Relaxed structures from a DFT study of these cases:
- C on O's site with added F near the interface of amorphous HfO2 on amorphous InGaZnO4
- C on O's site near the interface of amorphous HfO2 on amorphous InGaZnO4

They can include metastable forms and reference structures, such as a clean host or a free molecule. Learned potentials proposed many of the starting structures, and made any amorphous part.

A periodic cell (CGa20Hf40In20O159Zn20, charge +1, net moment 1 μB), relaxed in HSE06:
260
Lattice="11 0 0 0 11 0 0 0 26.3517" pbc="T T T"
O 7.899 1.026 0.054
O 6.077 8.388 0.092
In 1.742 9.309 0.236
O 4.348 5.717 0.45
O 5.201 0.062 0.459
Ga 0.875 4.332 0.726
O 3.453 8.28 0.678
O 10.368 5.569 0.811
In 9.535 2.139 0.91
Zn 5.276 1.995 1.03
O 0.232 7.944 1.113
O 7.657 9.758 1.516
Zn 7.002 7.49 1.592
O 7.196 5.407 1.707
In 4.868 9.565 1.829
O 0.782 10.274 1.836
In 1.907 1.029 1.922
In 9.72 9.56 1.855
O 0.823 2.853 1.997
O 1.845 5.388 1.962
Zn 7.319 0.574 2.092
O 3.681 2.13 2.188
Ga 9.024 5.485 2.181
In 3.651 6.597 2.232
O 8.815 7.43 2.274
O 6.676 2.399 2.377
Ga 0.675 6.78 2.482
O 9.327 0.792 2.587
O 9.257 3.636 2.609
Zn 2.949 3.761 2.841
O 5.376 7.74 2.76
O 3.238 10.445 2.814
Zn 6.234 4.182 2.953
O 2.013 7.818 3.133
O 4.515 4.857 3.426
O 5.87 10.84 3.376
Ga 1.665 9.617 3.545
O 10.466 5.904 3.591
Zn 4.27 0.943 3.718
In 0.12 3.842 3.782
Zn 8.199 2.464 3.905
O 10.345 9.264 3.893
O 1.26 0.614 4.057
In 10.232 0.352 4.543
O 2.011 4.003 4.536
In 9.129 7.582 4.489
O 7.643 5.979 4.558
In 5.833 7.167 4.717
Ga 6.869 10.368 4.816
O 3.744 6.816 4.909
O 7.314 8.641 4.926
O 10.172 2.614 5.123
O 6.779 3.267 5.051
O 8.204 0.673 5.151
O 3.792 1.738 5.403
O 2.139 9.451 5.383
In 3.655 4.803 5.473
Ga 7.269 4.797 5.934
In 2.076 0.599 6.047
Zn 5.495 2.13 6.119
Ga 3.07 8.033 6.064
O 6.015 0.109 6.277
O 5.613 5.542 6.345
O 9.972 7.469 6.398
O 0.027 10.714 6.401
O 4.808 8.523 6.625
Zn 0.443 8.765 6.661
Ga 10.637 3.019 6.878
Ga 7.811 0.948 7.03
O 0.162 4.735 7.225
O 8.43 4.804 7.332
O 1.871 7.415 7.273
Ga 4.941 10.168 7.448
O 1.062 1.924 7.473
O 3.244 4.368 7.498
Ga 9.82 6.018 7.48
Zn 5.647 7.058 7.624
O 9.258 2.086 7.717
O 3.213 10.741 7.689
O 6.581 2.167 7.782
O 8.523 10.474 7.847
Zn 1.735 5.646 8.019
In 10.414 0.288 8.316
Zn 2.341 2.722 8.622
O 7.233 7.335 8.602
O 0.71 9.538 8.725
Ga 4.546 4.556 8.875
In 7.922 3.381 9.049
O 5.867 10.387 8.983
O 4.479 6.461 9.051
O 10.383 6.574 9.199
In 7.649 9.231 9.21
Ga 2.429 10.123 9.276
O 4.139 2.783 9.416
Zn 5.738 1.319 9.5
O 6.262 4.608 9.548
Ga 10.948 8.259 9.826
O 2.26 5.622 9.967
O 3.656 8.972 10.062
O 2.143 0.611 10.234
O 9.969 0.685 10.264
O 9.471 3.904 10.258
In 6.341 6.554 10.396
Ga 3.217 7.169 10.37
O 9.342 8.829 10.424
O 1.505 3.065 10.479
O 7.22 2.05 10.627
Ga 9.671 5.62 10.662
Zn 0.497 1.492 10.888
O 1.361 7.988 10.973
O 6.545 8.702 11.033
O 4.96 0.591 11.216
Ga 4.994 9.755 11.208
In 3.394 1.991 11.287
Ga 1.579 4.655 11.36
O 8.157 6.281 11.466
O 4.501 6.556 11.657
In 8.611 0.971 11.84
O 0.009 5.408 11.989
Zn 6.103 2.613 12.182
In 8.438 8.286 12.272
O 0.774 10.253 12.562
O 2.841 4.066 12.664
Ga 1.031 8.366 12.746
In 9.844 3.294 12.801
O 1.354 1.321 12.892
Ga 4.245 5.253 12.894
O 4.435 9.374 12.937
O 8.666 10.224 12.909
C 1.653 0.048 13.001
O 5.819 4.283 13.194
O 7.077 1.447 13.364
O 1.917 6.957 13.525
O 10.372 7.905 13.48
Zn 7.331 5.624 13.604
O 7.239 7.514 13.759
O 9.135 4.91 13.942
Zn 5.62 8.324 13.905
Zn 3.284 10.458 14.002
O 0.535 3.897 14.064
Hf 0.102 5.925 14.18
Zn 9.761 9.916 14.399
Hf 2.05 2.626 14.573
O 4.258 5.868 14.643
O 2.085 9.117 15.019
O 3.261 1.025 15.19
Hf 7.129 1.197 15.25
Hf 2.973 7.354 15.356
O 0.152 10.773 15.388
O 5.535 2.352 15.728
O 8.739 2.537 15.655
Hf 5.155 4.285 15.67
O 6.996 5.113 15.656
O 4.768 8.31 15.663
O 1.518 5.95 15.768
O 8.609 10.933 15.806
O 3.081 3.679 15.885
O 10.059 6.15 15.944
O 5.802 10.759 15.943
O 0.867 2.21 16.134
Hf 8.856 4.534 16.092
Hf 10.078 1.162 16.529
Hf 1.142 9.71 16.776
Hf 4.354 0.838 16.953
O 7.561 7.736 17.034
Hf 6.036 9.028 17.086
O 10.71 8.272 17.245
O 2.362 7.922 17.304
O 10.828 4.251 17.441
Hf 0.5 6.405 17.451
Hf 1.776 3.414 17.602
O 5.296 4.541 17.606
O 2.478 10.848 17.801
O 10.568 10.72 17.915
O 8.243 4.66 17.983
O 5.894 1.514 18.161
O 5.174 7.535 18.207
O 9.321 1.92 18.306
O 3.453 2.322 18.268
Hf 6.71 6.083 18.312
Hf 8.947 8.634 18.293
O 4.84 10.125 18.427
O 7.519 10.048 18.451
O 2.002 5.238 18.56
O 0.986 2.252 19.006
Hf 3.513 8.493 19.093
Hf 9.868 3.729 19.233
Hf 5.216 3.244 19.258
O 10.523 6.098 19.304
O 8.104 7.165 19.408
Hf 9.796 0.452 19.701
O 1.593 7.843 19.735
Hf 6.3 0.301 19.816
Hf 2.511 0.936 19.756
O 5.846 5.304 19.916
O 9.96 9.172 19.973
O 6.8 2.49 20.298
O 4.506 1.297 20.41
Hf 1.341 5.84 20.416
O 8.616 4.663 20.487
O 2.891 9.974 20.461
O 0.591 0.213 20.646
O 4.189 7.62 20.74
O 8.124 0.105 20.803
O 9.719 2.209 20.787
O 4.109 3.833 20.837
O 0.329 4.164 20.817
Hf 9.246 6.505 21.015
Hf 0.743 9.163 21.113
O 5.985 9.912 21.448
O 2.276 2.05 21.477
Hf 4.657 5.704 21.679
Hf 7.563 3.572 21.831
O 0.125 7.054 21.761
Hf 0.386 2.346 21.915
O 8.011 7.781 21.948
O 2.515 5.941 22.015
Hf 4.182 9.203 22.304
Hf 4.133 2.337 22.377
O 6.5 5.201 22.384
Hf 7.931 9.748 22.376
O 2.102 8.707 22.588
O 10.111 9.58 22.566
O 4.017 0.202 22.846
O 6.166 2.437 22.936
O 8.913 5.493 22.856
O 5.102 7.396 23.12
O 8.738 2.861 23.322
O 4.14 4.292 23.251
O 0.579 0.859 23.457
Hf 1.533 6.983 23.489
O 0.424 3.437 23.581
Hf 7.239 6.721 23.615
O 8.512 0.098 23.981
O 7.252 8.781 24.095
O 3.284 2.102 24.328
Hf 9.696 4.403 24.428
Hf 10.391 10.443 24.394
O 3.967 9.251 24.505
O 6.121 0.309 24.575
Hf 7.315 1.982 24.612
O 0.076 6.042 24.57
O 2.945 6.35 24.712
Hf 4.131 0.226 24.887
O 5.885 5.845 24.936
O 0.629 8.635 24.885
Hf 1.213 2.042 25.025
Hf 3.996 4.351 25.22
O 8.509 6.346 25.234
Hf 4.575 7.414 25.366
O 8.233 3.593 25.658
O 5.562 3.077 25.776
Hf 7.269 10.015 25.788
O 10.808 0.777 25.93
Hf 10.162 7.285 25.867
O 9.309 9.245 25.885
O 10.746 3.289 25.957
O 2.25 3.69 26.008
O 2.386 0.369 26.11
Zn 6.812 4.777 26.286

A periodic cell (Ga20Hf40In20O160Zn20), relaxed in r2SCAN:
260
Lattice="11 0 0 0 11 0 0 0 26.3517" pbc="T T T"
O 7.886 1.071 0.059
O 6.046 8.421 0.105
In 1.728 9.338 0.219
O 5.207 0.115 0.444
O 4.384 5.706 0.446
Ga 0.831 4.387 0.699
O 3.426 8.271 0.678
O 10.301 5.594 0.791
In 9.526 2.183 0.912
Zn 5.249 2.052 1.015
O 0.207 7.954 1.152
O 7.604 9.809 1.539
Zn 6.964 7.535 1.604
O 7.143 5.456 1.759
In 4.856 9.607 1.797
O 0.755 10.294 1.841
In 1.856 1.087 1.861
In 9.682 9.587 1.884
O 0.73 2.888 1.961
O 1.798 5.43 1.958
Zn 7.289 0.637 2.092
O 3.635 2.21 2.141
Ga 8.991 5.537 2.162
In 3.652 6.598 2.202
O 8.748 7.468 2.345
O 6.631 2.444 2.374
O 9.292 0.838 2.626
O 9.206 3.695 2.623
Ga 0.674 6.837 2.551
O 3.217 10.54 2.713
Zn 2.905 3.813 2.845
O 5.331 7.802 2.777
Zn 6.194 4.212 3.016
O 2.043 7.834 3.217
O 5.821 10.914 3.396
O 4.463 4.881 3.458
Ga 1.702 9.678 3.52
O 10.42 5.963 3.625
Zn 4.232 1.032 3.668
In 0.068 3.874 3.773
Zn 8.202 2.516 3.93
O 10.342 9.283 3.925
O 1.235 0.693 4.037
O 1.949 4.061 4.526
In 10.224 0.374 4.579
In 9.106 7.613 4.562
O 7.456 6.115 4.795
In 5.799 7.402 4.758
Ga 6.847 10.497 4.829
O 7.345 8.788 4.914
O 6.754 3.357 5.004
O 3.843 6.772 5.087
O 8.197 0.759 5.207
O 10.125 2.677 5.151
O 3.787 1.902 5.347
O 2.406 9.623 5.26
In 3.625 4.711 5.545
In 2.099 0.666 6.012
Ga 3.056 8.118 6.031
Zn 5.496 2.178 6.081
Ga 7.144 4.815 6.066
O 5.991 0.146 6.337
O 0.075 10.672 6.418
O 9.837 7.54 6.527
O 4.841 8.535 6.683
O 5.478 5.175 6.836
Zn 0.325 8.77 6.848
Ga 10.618 3.142 6.896
Ga 7.823 1.002 7.096
O 1.798 7.516 7.167
O 0.061 4.868 7.317
O 1.028 1.982 7.411
O 8.372 4.863 7.404
Ga 4.913 10.199 7.503
O 3.068 4.388 7.55
O 3.174 10.739 7.645
O 9.268 2.148 7.741
O 6.557 2.257 7.716
Ga 9.71 6.127 7.674
Zn 5.566 7.03 7.683
O 8.549 10.547 7.944
Zn 1.71 5.744 7.961
In 10.521 0.397 8.329
O 7.186 7.367 8.637
Zn 2.339 2.551 8.719
Ga 4.619 4.557 8.719
O 0.65 9.542 8.832
In 7.867 3.441 9.016
O 5.786 10.494 9.087
O 4.462 6.457 9.18
In 7.626 9.265 9.245
Ga 2.373 10.204 9.281
Zn 5.581 1.496 9.444
O 4.14 2.861 9.425
O 10.198 6.813 9.396
O 6.251 4.595 9.713
O 1.998 6.04 9.881
O 2.18 0.823 9.983
O 3.652 9.081 10.007
O 9.532 4.029 10.055
Ga 10.892 8.448 10.144
O 10.163 0.812 10.279
O 7.328 1.885 10.413
O 1.359 3.194 10.368
In 6.298 6.587 10.471
Ga 3.183 7.327 10.463
O 9.253 9.155 10.686
Zn 10.628 2.565 10.764
Ga 9.684 5.653 10.811
O 6.517 8.819 11.062
Ga 5.01 10.009 11.069
Ga 1.603 4.818 11.153
O 1.358 8.241 11.242
O 4.944 0.906 11.294
In 3.035 1.957 11.495
O 8.138 6.295 11.541
In 8.597 0.575 11.564
O 4.477 6.778 11.812
Zn 6.178 2.559 11.949
O 0.065 5.387 12.024
O 3.03 4.141 12.081
In 8.327 8.306 12.475
Ga 4.31 5.196 12.759
O 4.377 9.564 12.769
O 0.381 10.367 12.847
O 5.861 4.209 12.952
O 1.461 0.34 13.075
O 7.521 1.821 13.123
Ga 0.986 8.473 13.064
In 9.698 2.778 13.242
O 8.184 10.348 13.222
O 3.373 1.691 13.538
Zn 7.395 5.478 13.499
O 1.794 6.729 13.544
O 10.2 8.099 13.535
Zn 5.365 8.203 13.592
O 6.988 7.348 13.696
O 9.225 4.71 13.903
Zn 3.321 10.57 13.919
O 0.732 3.471 14.169
Hf 0.294 5.45 14.165
Zn 9.916 9.973 14.292
O 4.149 5.573 14.581
Hf 1.756 1.712 14.734
O 1.943 8.914 14.725
Hf 7.259 0.816 14.82
Hf 2.942 7.157 15.266
O 0.217 10.965 15.441
O 5.805 2.179 15.454
O 8.837 2.412 15.487
Hf 5.158 4.073 15.538
O 6.998 4.914 15.489
O 4.68 8.184 15.453
O 5.77 10.7 15.695
O 2.878 0.157 15.821
O 10.149 6.012 15.819
O 8.632 10.783 15.8
O 1.656 5.62 15.859
O 3.265 2.897 15.991
Hf 8.863 4.446 16.066
O 0.742 2.072 16.499
Hf 4.503 1.119 16.713
Hf 9.944 1.103 16.674
Hf 1.262 9.675 16.651
O 7.495 7.776 16.919
Hf 5.911 9.018 16.936
O 2.338 7.874 17.146
O 10.713 8.277 17.123
Hf 0.494 6.369 17.38
O 10.816 4.242 17.45
O 5.253 4.413 17.472
Hf 1.811 3.325 17.634
O 8.195 4.727 17.904
O 10.132 10.606 18.05
O 5.914 1.55 18.122
O 5.064 7.563 18.095
Hf 6.649 6.132 18.22
Hf 8.911 8.724 18.186
O 4.699 10.206 18.265
O 2.024 10.372 18.324
O 9.284 2.05 18.361
O 3.408 2.14 18.358
O 7.315 9.987 18.379
O 2.012 5.197 18.568
Hf 3.422 8.597 19.03
O 0.967 2.256 19.15
O 10.533 6.084 19.24
Hf 5.209 3.251 19.257
Hf 9.874 3.871 19.255
O 8.006 7.194 19.287
Hf 6.241 0.258 19.727
O 1.586 7.844 19.708
Hf 9.758 0.617 19.782
Hf 2.507 0.863 19.795
O 5.753 5.336 19.799
O 9.898 8.769 20.017
O 6.821 2.581 20.266
O 4.554 1.3 20.436
O 8.579 4.817 20.442
Hf 1.364 5.865 20.379
O 2.99 9.971 20.604
O 8.101 0.08 20.722
O 0.499 0.171 20.701
O 4.179 7.656 20.68
O 4.074 3.846 20.816
O 0.334 4.218 20.833
O 9.633 2.354 20.873
Hf 9.223 6.705 20.898
Hf 0.671 9.118 21.093
O 5.961 9.936 21.433
O 2.284 1.995 21.528
Hf 4.646 5.754 21.608
Hf 7.63 3.622 21.797
O 0.125 7.045 21.767
Hf 0.408 2.427 21.901
O 7.908 7.835 21.907
O 2.523 5.956 21.998
O 6.488 5.234 22.304
Hf 4.144 9.23 22.266
Hf 4.155 2.364 22.361
Hf 7.861 9.785 22.387
O 2.045 8.712 22.599
O 10.043 9.584 22.559
O 8.904 5.554 22.827
O 4.023 0.235 22.856
O 6.194 2.487 22.91
O 5.063 7.407 23.097
O 4.145 4.323 23.226
O 8.741 2.916 23.365
O 0.532 0.904 23.454
Hf 1.522 6.976 23.463
O 0.451 3.502 23.564
Hf 7.227 6.73 23.571
O 8.491 0.137 23.98
O 7.217 8.804 24.104
O 3.285 2.158 24.337
Hf 9.654 4.483 24.431
Hf 10.367 10.481 24.376
O 3.934 9.277 24.523
O 6.114 0.351 24.558
Hf 7.293 2.054 24.616
O 0.076 6.074 24.597
O 2.935 6.353 24.721
Hf 4.12 0.26 24.874
O 5.888 5.869 24.91
O 0.591 8.674 24.888
Hf 1.188 2.084 25.006
Hf 3.967 4.355 25.184
O 8.502 6.402 25.211
Hf 4.567 7.434 25.325
O 8.192 3.675 25.687
O 5.556 3.1 25.75
Hf 7.245 10.062 25.788
O 10.798 0.809 25.942
O 10.716 3.33 25.92
Hf 10.149 7.335 25.867
O 9.279 9.291 25.913
O 2.223 3.728 26.013
O 2.368 0.404 26.092
Zn 6.737 4.824 26.329

A periodic cell (CFGa20Hf40In20O159Zn20, charge +1), relaxed in r2SCAN:
261
Lattice="11 0 0 0 11 0 0 0 26.3517" pbc="T T T"
O 7.917 1.071 0.074
O 6.091 8.396 0.107
In 1.761 9.312 0.257
O 5.25 0.064 0.444
O 4.403 5.71 0.441
Ga 0.87 4.36 0.704
O 3.479 8.269 0.681
O 10.358 5.575 0.814
In 9.595 2.124 0.943
Zn 5.308 2.001 0.99
O 0.243 7.94 1.142
O 7.673 9.777 1.534
Zn 7.031 7.505 1.59
O 7.218 5.425 1.696
In 4.911 9.563 1.827
In 1.917 1.058 1.885
O 1.865 5.408 1.948
In 9.734 9.53 1.914
O 0.786 10.284 1.866
O 0.779 2.854 1.961
Zn 7.343 0.581 2.13
O 3.693 2.181 2.126
Ga 9.043 5.508 2.21
In 3.698 6.596 2.236
O 8.815 7.441 2.338
O 6.638 2.365 2.42
Ga 0.722 6.806 2.529
O 9.252 3.654 2.612
O 9.322 0.816 2.677
O 3.272 10.518 2.746
Zn 2.974 3.796 2.812
O 5.423 7.738 2.779
Zn 6.276 4.169 2.892
O 2.058 7.859 3.171
O 4.582 4.825 3.423
O 5.896 10.821 3.42
Zn 4.341 1.011 3.648
O 10.506 5.922 3.627
Ga 1.748 9.678 3.556
In 0.125 3.824 3.784
Zn 8.257 2.443 3.928
O 10.354 9.243 3.974
O 1.253 0.654 4.065
O 2.024 4.037 4.499
In 10.255 0.309 4.646
O 7.74 5.91 4.621
In 9.177 7.55 4.589
In 5.882 7.095 4.727
O 3.787 6.755 4.873
Ga 6.878 10.321 4.865
O 7.33 8.592 5.002
O 10.084 2.642 5.129
O 6.863 3.205 5.109
O 8.226 0.603 5.254
O 3.852 1.859 5.314
O 2.383 9.584 5.328
In 3.732 4.702 5.471
In 2.146 0.677 6.027
Ga 7.311 4.738 5.994
Ga 3.059 8.016 5.951
Zn 5.539 2.089 6.08
O 6.019 0.036 6.352
O 5.666 5.525 6.353
O 0.119 10.677 6.521
O 9.832 7.487 6.608
O 4.771 8.429 6.715
Ga 10.584 3.048 6.872
Zn 0.382 8.723 6.885
Ga 7.804 0.9 7.109
O 1.797 7.353 7.069
O 1.16 2.164 7.206
O 0.007 4.774 7.354
O 3.317 4.432 7.505
Ga 4.9 10.087 7.479
O 8.301 4.763 7.553
Ga 9.668 6.039 7.695
Zn 5.596 6.959 7.684
O 3.255 10.868 7.714
O 6.49 2.124 7.81
O 9.251 2.084 7.804
Zn 1.727 5.586 7.819
O 8.562 10.462 7.96
In 10.495 0.243 8.475
O 7.228 7.202 8.681
Zn 2.057 2.527 8.827
O 0.662 9.318 8.855
In 7.835 3.27 9.115
Ga 4.37 4.541 9.07
O 5.836 10.288 9.064
O 4.532 6.414 9.235
In 7.667 9.12 9.197
Zn 5.261 1.368 9.338
Ga 2.441 10.324 9.338
O 10.177 6.517 9.467
O 1.309 0.736 9.582
O 3.838 2.851 9.642
O 2.171 5.665 9.816
O 3.501 8.877 9.872
O 6.133 4.449 9.959
Ga 10.901 8.194 10.083
O 9.677 0.877 10.329
O 3.904 0.353 10.44
Ga 3.075 7.183 10.408
O 6.797 1.863 10.466
In 6.311 6.543 10.514
O 1.126 3.082 10.555
O 9.292 8.969 10.605
O 9.044 3.796 10.824
Ga 9.546 5.552 10.936
Ga 4.868 9.785 10.859
Zn 0.299 1.421 11.138
O 6.498 8.743 11.066
Ga 1.508 4.711 11.227
O 1.306 7.822 11.242
In 8.071 0.626 11.473
In 3.141 2.022 11.599
O 8.099 6.391 11.69
O 4.417 6.857 11.828
Zn 6.385 3.18 11.898
O 0.01 5.391 12.088
O 1.705 10.243 12.1
O 3.014 4.211 12.21
In 8.358 8.462 12.46
F 4.964 1.962 12.66
O 4.473 9.688 12.692
C 1.897 0.196 12.816
Ga 4.258 5.342 12.845
In 9.687 3.103 12.853
O 7.818 2.14 13.017
Ga 1.081 8.385 13.03
O 10.729 1.241 13.079
O 5.926 4.574 13.159
O 7.952 10.511 13.177
O 10.306 8.705 13.346
Zn 5.442 8.242 13.373
Zn 7.488 5.783 13.702
O 1.754 6.73 13.674
O 0.723 3.488 13.931
O 7.106 7.653 13.885
O 9.228 4.78 13.963
Zn 9.96 10.482 14.025
Hf 0.332 5.385 14.247
Zn 3.647 10.139 14.332
Hf 1.493 1.601 14.479
O 4.21 5.837 14.646
Hf 7.378 1.022 14.752
O 1.902 8.956 14.754
O 3.142 0.658 15.315
O 5.967 2.435 15.339
O 4.509 8.53 15.299
O 0.376 0.007 15.357
Hf 2.888 7.203 15.375
Hf 5.275 4.313 15.507
O 8.783 2.525 15.593
O 8.78 10.966 15.647
O 7.074 5.291 15.691
O 5.875 10.899 15.721
O 10.195 6.074 15.818
O 3.5 3.228 15.901
O 1.691 5.498 15.923
Hf 8.893 4.5 16.158
O 0.818 2.21 16.266
Hf 4.608 1.477 16.536
Hf 10.045 1.237 16.64
Hf 5.804 9.076 16.82
Hf 1.026 9.648 16.78
O 7.423 7.998 17.005
O 2.178 7.838 17.169
O 10.618 8.204 17.214
O 10.78 4.233 17.406
Hf 1.911 3.463 17.456
O 5.365 4.431 17.483
Hf 0.482 6.342 17.451
O 4.919 7.453 17.782
O 10.494 10.647 17.86
O 8.211 4.725 17.976
O 5.896 1.544 18.088
O 2.313 10.41 18.067
O 3.457 2.248 18.214
Hf 6.65 6.129 18.162
Hf 8.913 8.735 18.257
O 9.314 1.959 18.35
O 5.066 9.962 18.497
O 2.013 5.223 18.573
O 7.873 10.409 18.6
O 1.065 2.353 18.944
Hf 3.459 8.56 19.019
Hf 5.236 3.266 19.237
Hf 9.988 3.742 19.283
O 10.547 6.051 19.277
O 8.065 7.184 19.289
Hf 9.638 0.411 19.714
Hf 2.519 0.93 19.675
O 1.581 7.864 19.704
Hf 6.297 0.3 19.797
O 5.79 5.382 19.772
O 9.92 9.073 19.998
O 6.825 2.545 20.241
O 4.532 1.323 20.363
Hf 1.37 5.846 20.422
O 8.666 4.687 20.466
O 2.966 9.991 20.53
O 0.534 0.196 20.561
O 4.214 7.643 20.613
O 9.735 2.208 20.779
O 4.11 3.86 20.8
O 0.396 4.147 20.846
Hf 9.227 6.571 20.945
O 8.077 0.221 20.981
Hf 0.729 9.18 21.096
O 2.293 1.986 21.445
O 5.986 9.908 21.425
Hf 4.673 5.756 21.612
O 0.118 7.041 21.739
Hf 7.612 3.568 21.798
Hf 0.409 2.291 21.905
O 7.979 7.807 21.907
O 2.552 5.988 22.004
Hf 4.17 9.242 22.239
Hf 4.145 2.36 22.347
O 6.518 5.212 22.281
Hf 7.907 9.766 22.418
O 2.079 8.723 22.582
O 10.103 9.579 22.574
O 4.053 0.229 22.83
O 8.921 5.518 22.825
O 6.189 2.458 22.905
O 5.088 7.396 23.052
O 4.154 4.313 23.22
O 8.783 2.842 23.294
O 0.606 0.832 23.455
Hf 1.54 7 23.488
O 0.458 3.419 23.557
Hf 7.248 6.718 23.573
O 8.532 0.086 24.036
O 7.225 8.771 24.111
O 3.297 2.125 24.311
Hf 9.709 4.41 24.388
Hf 10.415 10.426 24.408
O 3.977 9.263 24.49
O 6.147 0.322 24.555
Hf 7.338 2.006 24.598
O 0.091 6.037 24.568
O 2.954 6.368 24.717
Hf 4.154 0.236 24.867
O 5.889 5.853 24.882
O 0.645 8.627 24.895
Hf 1.227 2.056 25.012
Hf 4.01 4.353 25.192
O 8.511 6.383 25.212
Hf 4.596 7.434 25.334
O 8.213 3.655 25.591
O 5.582 3.08 25.744
Hf 7.289 10.038 25.799
O 10.838 0.777 25.945
O 10.741 3.303 25.93
Hf 10.173 7.28 25.873
O 9.32 9.239 25.905
O 2.256 3.709 25.998
O 2.412 0.375 26.1
Zn 6.816 4.83 26.264
